SCAN run on ordered Hf0.5Zr0.5Al3 (Cmcm, No. 63) finished: density of states within about 0.4 eV of the Fermi level = 0.281 states/eV per atom